HSE06 (relaxed in HSE06) predicts that O-vacancy defect in an a-In-Ge-O film composition of In:Ge = 5:1 (atomic) (remark: a learned potential made the glass; probably too shallow; leaves out levels buried in the valence band; some of its traps are shallow in r2SCAN, and may ionise in a larger cell) has a σ(occupied KS defect level) over sites, q = 0 of 0.41 eV.
r²SCAN gives O-vacancy defect in an a-In-W-O film composition of In:W = 14:1 (atomic) (remark: a learned potential made the glass; probably too shallow; leaves out levels buried in the valence band; some of its traps are shallow in r2SCAN, and may ionise in a larger cell) a σ(occupied KS defect level) over sites, q = 0 of 0.31 eV.
r²SCAN gives H_O in a-InSbO (In:Sb = 5:1) (remark: a learned potential made the glass; not checked against measurements; leaves out levels buried in the valence band; some of its traps are shallow in r2SCAN, and may ionise in a larger cell) a σ(occupied KS defect level) over sites, q = -1 of 0.22 eV.